Calculated properties

With G0W0@ωB97X-D3(BJ)//ωB97X-D3(BJ), we obtain for gaseous 2-C4F8 (name: (E)-octafluoro-2-butene) a negative of the energy of occupied level 1 relative to vacuum, counted from the highest, degenerate levels grouped of 11.6 eV, a negative of the energy of occupied level 2 relative to vacuum, counted from the highest, degenerate levels grouped of 14.2 eV, a negative of the energy of occupied level 3 relative to vacuum, counted from the highest, degenerate levels grouped of 15.7 eV, a negative of the energy of occupied level 4 relative to vacuum, counted from the highest, degenerate levels grouped of 16.1 eV, a negative of the energy of occupied level 5 relative to vacuum, counted from the highest, degenerate levels grouped of 16.5 eV and a negative of the energy of occupied level 6 relative to vacuum, counted from the highest, degenerate levels grouped of 17.3 eV.